[PBEsol] cubic TaGe (tantalum germanide) (#198), (1 0 0) face: work function φ = 4.2 eV
[PBE0] Ca7Mg4AuO12 (Cm): magnetization M = 0.0 μB per atom
[r2SCAN+rVV10] orthorhombic Ba5P4 (barium phosphide) (#64): magnetization M = 0.0 μB per atom
[r2SCAN+rVV10] orthorhombic NiGeSb(0 1 0) surface (#61), without spin polarization: E_surf = 1.0 J/m^2